Computed values

CH2C on Rh(100) / rev-vdW-DF2 / Bader net charge Q_ads -0.39 e / change in work function due to adsorption of one adsorbate per 1.16 nm² -0.23 eV / wavenumber of the stiffest harmonic adsorbate mode 3045 cm⁻¹
C6H6-precovered Mo(110) (1.7 C6H6 per nm²) with adsorbed CH3CHOH, slab cell with a surface area of 1.75 nm² / rev-vdW-DF2 / Bader net charge Q_ads -0.53 e / change in surface work function after adsorption -0.25 eV / wavenumber of the stiffest harmonic adsorbate mode 3486 cm⁻¹
Ti(OiPr)4 adsorbed on fluorinated bixbyite Y2O3(111), with 3.1 bridging F per nm², undissociated, 0.52 molecules/nm² / r2SCAN+rVV10 / sum of the net atomic Bader charges over the adsorbate -0.18 e / adsorption-induced vacuum level shift -0.54 eV
CHOH adsorbed on Ir(211) precovered with 1.6 acac per nm², 1.82 nm² cell, acac: acetylacetonate / rev-vdW-DF2 (remark: the layer has a lower arrangement that the search missed; the search may have missed a lower arrangement of the layer) / Bader net charge Q_ads -0.12 e / change in surface work function after adsorption 0.01 eV / wavenumber of the stiffest harmonic adsorbate mode 3344 cm⁻¹
acetic acid adsorbed on Si(111), with one F on each top Si atom, undissociated, 0.87 molecules/nm² / r2SCAN+rVV10 (remark: an idealized termination) / sum of the net atomic Bader charges over the adsorbate 0.05 e / adsorption-induced vacuum level shift -0.86 eV
SiH2I adsorbed on Si-terminated MnP-type RhSi(011) (axes b < a < c) precovered with 4.4 CH2CHCH2 per nm², slab cell with a surface area of 1.58 nm² / rev-vdW-DF2 (remark: the layer rearranges into a higher form than its reference, and a lower one may exist) / Bader net charge Q_ads 0.17 e / change in surface work function after adsorption 0.09 eV / wavenumber of the stiffest harmonic adsorbate mode 2127 cm⁻¹
Ru(acac)3 adsorbed on amorphous HfO2 with 6.7 OH per nm², undissociated, 0.42 molecules/nm² / r2SCAN+rVV10 (remark: partly dissociated, with a bond stretched by over 18%; one small patch, and a learned potential made the glass) / sum of the net atomic Bader charges over the adsorbate -0.11 e / adsorption-induced vacuum level shift -0.55 eV / absolute net spin population of the adsorbate from Hirshfeld analysis 0.98 μ_B
Ta(NMe2)5 adsorbed on bare θ-TaN(0001), ending in Ta, coverage 1.12 per nm², intact / r2SCAN+rVV10 (remark: the surface is metastable, as it has a lower form; at best metastable, as a reacted form is lower in r2SCAN+rVV10) / sum of the net atomic Bader charges over the adsorbate -1.12 e / Φ(with adsorbate) − Φ(without adsorbate) -2.29 eV
SiH2I2 adsorbed on Si-terminated tetragonal WSi2(112) precovered with 6.4 Br per nm², 1.24 nm² cell / rev-vdW-DF2 (remark: the surface itself rearranges; the layer has a lower arrangement that the search missed) / Bader net charge Q_ads 0.02 e / change in surface work function after adsorption 0.10 eV / wavenumber of the stiffest harmonic adsorbate mode 2203 cm⁻¹
NiCl on the Al/Ni-terminated (110) surface of NiAl at an initial H coverage of 12.8 atoms nm⁻², slab cell with a surface area of 0.94 nm² / rev-vdW-DF2 / Bader net charge Q_ads -0.63 e / change in surface work function after adsorption 0.23 eV / wavenumber of the stiffest harmonic adsorbate mode 332 cm⁻¹
Hf(NMe2)4 adsorbed on diamond(111), with one H on each top C atom, coverage 1.14 per nm², intact / r2SCAN+rVV10 / sum of the net atomic Bader charges over the adsorbate -0.03 e / adsorption-induced vacuum level shift -0.08 eV
SiH3SiHSiH3 adsorbed on Ru/Si-terminated CsCl-type RuSi(110) precovered with 12.3 F per nm², 0.97 nm² cell / rev-vdW-DF2 (remark: the surface itself rearranges; the layer rearranges into a lower form than its reference; an adsorbed state may be short-lived; the layer has a lower arrangement that the search missed; may include a further rebuilding of the surface) / Bader net charge Q_ads 0.41 e / change in surface work function after adsorption -0.67 eV / wavenumber of the stiffest harmonic adsorbate mode 2203 cm⁻¹
CO-precovered Ru(0001) (9.8 CO per nm²) with adsorbed N2, slab cell with a surface area of 1.02 nm² / rev-vdW-DF2 / Bader net charge Q_ads -0.10 e / change in surface work function after adsorption -0.03 eV / wavenumber of the stiffest harmonic adsorbate mode 2209 cm⁻¹
Ti(OiPr)4 adsorbed on Si0.5Ge0.5(100)-(2×1), with one Cl on each dimer atom, undissociated, 0.41 molecules/nm² / r2SCAN+rVV10 (remark: one random arrangement of the alloy; at best metastable, as a reacted form is lower in r2SCAN+rVV10) / sum of the net atomic Bader charges over the adsorbate 0.01 e / adsorption-induced vacuum level shift -0.29 eV
Ta(NMe2)5 adsorbed on bare In0.5Ga0.5As(110), undissociated, 0.51 molecules/nm² / r2SCAN+rVV10 (remark: the alloy is an ordered stand-in) / sum of the net atomic Bader charges over the adsorbate 0.02 e / adsorption-induced vacuum level shift -0.84 eV
SiHCl3 on a chlorinated rutile TiO2(110) slab with 2.6 terminal and 2.6 bridging Cl per square nanometre, undissociated, 0.87 molecules/nm² / r2SCAN+rVV10 / sum of the net atomic Bader charges over the adsorbate 0.04 e / adsorption-induced vacuum level shift -0.22 eV
SiH2Cl adsorbed on the Si-terminated TaSi2(10-12) surface precovered with 11.8 Si atoms/nm², slab cell with a surface area of 1.53 nm² / rev-vdW-DF2 / Bader net charge Q_ads 0.02 e / change in surface work function after adsorption -0.17 eV / wavenumber of the stiffest harmonic adsorbate mode 2168 cm⁻¹
Zn(C2H5)2 on bare Ag(111), undissociated, 0.87 molecules/nm² / r2SCAN+rVV10 / sum of the net atomic Bader charges over the adsorbate -0.05 e / Φ(with adsorbate) − Φ(without adsorbate) -0.34 eV
cyclo[CCCHCHCHCH](ads) on Ti5Si3(0001), Si/Ti-terminated / rev-vdW-DF2 (remark: the program warned about an electronic state) / Bader net charge Q_ads -1.57 e / change in work function due to adsorption of one adsorbate per 1.44 nm² -0.40 eV / wavenumber of the stiffest harmonic adsorbate mode 3101 cm⁻¹
Si2H6 on Si-terminated NiSi2(111) with 15.6 Ni atoms per nm² preadsorbed, slab cell with a surface area of 1.15 nm² / rev-vdW-DF2 (remark: the surface itself rearranges; an adsorbate has partly split) / Bader net charge Q_ads 0.24 e / change in surface work function after adsorption -0.15 eV / wavenumber of the stiffest harmonic adsorbate mode 2114 cm⁻¹
CHCCHC adsorbed on Al/Ru-terminated RuAl(110) / rev-vdW-DF2 / Bader net charge Q_ads -1.70 e / change in work function due to adsorption of one adsorbate per 1.01 nm² -0.34 eV / wavenumber of the stiffest harmonic adsorbate mode 3057 cm⁻¹
CHF3 adsorbed on bare Pt(111), coverage 0.94 per nm², intact / r2SCAN+rVV10 / sum of the net atomic Bader charges over the adsorbate -0.03 e / Φ(with adsorbate) − Φ(without adsorbate) 0.17 eV
aniline adsorbed on fluorinated hexagonal La2O3(0001), with 15.0 F per nm², coverage 0.83 per nm², intact / r2SCAN+rVV10 (remark: one of several forms of this termination; the surface is metastable, as it has a lower form) / sum of the net atomic Bader charges over the adsorbate 0.11 e / adsorption-induced vacuum level shift -0.64 eV
Si(OEt)4 adsorbed on bare TiN(111), ending in Ti, coverage 0.68 per nm², intact / r2SCAN+rVV10 (remark: the slab's magnetism is unchecked; the slab's magnetism is probably much exaggerated; at best metastable, as a reacted form is lower in r2SCAN+rVV10) / sum of the net atomic Bader charges over the adsorbate -1.11 e / Φ(with adsorbate) − Φ(without adsorbate) -1.38 eV / absolute net spin population of the adsorbate from Hirshfeld analysis 0.49 μ_B
SiH2I2 adsorbate on tetragonal MoSi2(112) (Si termination) precovered with (CH3)3CN at 2.4 nm⁻², slab cell with a surface area of 1.65 nm² / rev-vdW-DF2 / Bader net charge Q_ads 0.01 e / change in surface work function after adsorption 0.22 eV / wavenumber of the stiffest harmonic adsorbate mode 2203 cm⁻¹
SF6 adsorbed on bare Al(111), coverage 0.91 per nm², intact / r2SCAN+rVV10 (remark: at best metastable, as a reacted form is lower in r2SCAN+rVV10; some Bader basins are ill defined) / sum of the net atomic Bader charges over the adsorbate -0.05 e
SiH4 adsorbed on Si-terminated NbSi2(10-12) precovered with 6.5 Br per nm², 1.53 nm² cell / rev-vdW-DF2 (remark: the surface itself rearranges) / Bader net charge Q_ads -0.01 e / change in surface work function after adsorption 0.01 eV / wavenumber of the stiffest harmonic adsorbate mode 2192 cm⁻¹
NiCp(NO) adsorbed on Ni-terminated δ-Ni2Si(100) (axes b < a < c) precovered with 15.3 Si per nm², slab cell with a surface area of 1.05 nm² / rev-vdW-DF2 / Bader net charge Q_ads -2.11 e / change in surface work function after adsorption -0.40 eV / wavenumber of the stiffest harmonic adsorbate mode 3156 cm⁻¹
CH3CH(CH3)NCHCH on Al-terminated Ni2Al3(10-11) / rev-vdW-DF2 / Bader net charge Q_ads -1.61 e / change in work function due to adsorption of one adsorbate per 1.21 nm² -0.42 eV / wavenumber of the stiffest harmonic adsorbate mode 3012 cm⁻¹
adsorbed H atom on the Si-terminated Mo3Si(110) surface precovered with 17.7 Mo atoms/nm², slab cell with a surface area of 1.35 nm² / rev-vdW-DF2 / Bader net charge Q_ads -0.47 e / change in surface work function after adsorption 0.10 eV / wavenumber of the stiffest harmonic adsorbate mode 1186 cm⁻¹
CoH(PF3)4 adsorbed on Co/Si-terminated CoSi(100) precovered with 6.4 Cl per nm², 1.56 nm² cell / rev-vdW-DF2 / Bader net charge Q_ads -0.06 e / change in surface work function after adsorption 0.04 eV / wavenumber of the stiffest harmonic adsorbate mode 1968 cm⁻¹
pyridine adsorbed on β-Si3N4(10-10) with 4.5 NH2 and 4.5 NH per nm², undissociated, 0.76 molecules/nm² / r2SCAN+rVV10 / sum of the net atomic Bader charges over the adsorbate 0.00 e / adsorption-induced vacuum level shift 0.10 eV